Calculated properties

Within HSE06, the Al-Al pair (AlSi–AlSi) in low quartz (O2Si) (charge -1, spin 1/2, about C1 symmetry, nucleus: O with 1 Si at 1.58 Å and 1 Al at 1.70 Å, 2.73 Å from the atom with the most spin) is found to have an isotropic ¹⁷O hyperfine coupling a of -2.87 MHz, an axial ¹⁷O hyperfine coupling b (A∥ = a + 2b) of -8.51 MHz, a quadrupole coupling eQVzz/h of ¹⁷O of -3.59 MHz, a field-gradient asymmetry η of 0.57, a net spin on the atom (in its Voronoi cell) of 0.046 electrons and a net s spin on the atom (in its PAW sphere) of 0.001 electrons. Within r2SCAN on HSE06 geometries, the Sn-vacancy pair (SnHf–VO) in baddeleyite-type HfO2 (charge -1, spin 1/2, on the O site with 3 Hf at a mean 2.08 Å, about C1 symmetry, nucleus: O with 3 Hf at 2.08 to 2.14 Å, 2.89 Å from the atom with the most spin) (remark: in a test radical the isotropic part was over 25% off the all-electron value) is found to have an isotropic ¹⁷O hyperfine coupling a of -19.9 MHz and an axial ¹⁷O hyperfine coupling b (A∥ = a + 2b) of -2.58 MHz.